Calculated properties

Formula & Symmetry & System & Method & Remark & Result \\
\hline
Fe7Sn & I4/mmm & uniaxial ε_[001] = -3%, ε⊥ = 0 & DFT-PBEsol & - & density of states N(E) averaged over approximately EF ± 0.2 eV 0.969 states/eV per atom; spin polarization P close to the Fermi level -4.27 %; highest spin moment of any atom 2.416 Bohr magnetons; MAE (positive for easy axis) 0.020 meV atom⁻¹; volumetric magnetocrystalline anisotropy Kmc (positive for easy axis, negative for easy plane) 0.279 MJ/m³; element-resolved orbital moment for the most magnetic element 0.053 Bohr magnetons \\
ordered Si0.125Ge0.875 & P-4m2 & +3% [001] uniaxial strain & M06 & - & calculated energy band gap 1.06 eV \\
GeLa2MgO6 & R-3 & under biaxial strain of -2% in the (0001) plane & MACE-MPA-0 (machine-learned potential) & - & atomic volume 11.7 Å3/atom \\
InNScY2 & P4/mmm & - & DFT (r2SCAN) & - & B0 97 GPa \\
LiMg2AlSe4 & I-4 & - & DFT-PBEsol & - & elastic tensor component C33 56.54 GPa; elastic tensor component C44 22.04 GPa; VRH Poisson's ratio 0.335; longitudinal wave velocity of the polycrystalline aggregate 4.400 km/s; transverse elastic wave velocity in the polycrystal 2.191 km/s; elastic Debye temperature θD 252.4 K \\
Co2Ge & P-62m & - & DFT (LDA) & - & density of states N(E) averaged over approximately EF ± 0.2 eV 1.522 states/eV per atom; spin polarization P close to the Fermi level -60.59 %; highest spin moment of any atom 0.926 Bohr magnetons \\
TiPdNi4 & F-43m & - & EAM (force field) & - & B0 152 GPa \\
Cu2GeHgS2Te2 & Fmm2 & - & DFT-PBEsol & - & calculated energy band gap 0.00 eV \\
In3Al4AsBi6 & R3m & -0.8% uniaxial strain along [0001] & DFT (r2SCAN) & - & length of lattice vector a 4.560 Å; unit-cell parameter c 77.57 Å; mass density 6.352 g cm⁻³; mean distance to the closest neighbouring atom 2.747 Å; minimum first-shell coordination distance d_min of Al 2.736 Å; maximum first-shell bond length around aluminum 2.774 Å \\
Ag2GaSbSe4 & Ama2 & - & DFT (r2SCAN) & doubtful: so small a gap may close between the k-points & calculated energy band gap 0.09 eV \\
Ag2As4Mg2Sr3 & P-3m1 & - & r²SCAN+rVV10 & - & atomic volume 24.8 Å3/atom \\
O6RuSr2Y & C2/m & - & DFT-PBEsol & - & net magnetization 0.30 μB/atom \\
BaCuO2 & Cmmm & - & DFT-PBEsol & - & atomic volume 14.9 Å3/atom \\
O5RuW & Amm2 & - & DFT (r2SCAN) & - & length of lattice vector a 3.736 Å; unit cell dimension b 3.922 Å; unit-cell parameter c 12.35 Å; mass density 6.696 g cm⁻³; mean distance to the closest neighbouring atom 1.882 Å; minimum first-shell coordination distance d_min of Ru 1.868 Å \\
BiGaSe2Te & P3m1 & +1.6% biaxial (0001) strain at constant perpendicular cell length & DFT (LDA) & - & density of states N(E) averaged over approximately EF ± 0.2 eV 0.104 states/eV per atom; elastic strain energy 4.268 meV atom⁻¹; direction-averaged in-plane stress σip (positive for tension) 1.712 GPa \\
Al3B3N3P2Sb & P31m & under biaxial strain of +1.5% in the (0001) plane & DFT-PBEsol & - & calculated minimum direct band gap 0.448 eV \\